DFT results

With r2SCAN-D4/SMD//B3LYP-D4, we obtain for the aqueous cleavage of the Si-O bond of Si-OH at a corner of the cage Si4O6, whose other corners bear H (a cluster model of SiO2) by HF2⁻ (associative attack at 1 molar etchant, with 3 more water molecules included explicitly) (remark: this method missed its lab check) a Δ‡G at 25 °C (greatest increase from the reactants or any preceding local minimum) of 29.6 kJ/mol and a log10 k (Eyring, per bond, k in s⁻¹, 25 °C, 1 M etchant) of 7.6.

With PBE0-D3(BJ)/SMD//B3LYP-D4, we obtain for the reaction of Si(OH)3–OSi(OH)3 (model compound for SiO2) with H3PO4 and the H3O⁺ ion that cleaves the Si–O linkage in water (3 more waters included explicitly, 1 mol dm⁻³ etchant with its components already associated, proceeds associatively) (remark: this method missed its lab check) a Δ‡G at 25 °C (greatest increase from the reactants or any preceding local minimum) of 64.1 kJ/mol and a base-10 logarithm of the per-bond Eyring rate in s⁻¹ at 25 °C and a pre-associated etchant concentration of 1 mol L⁻¹ of 1.6.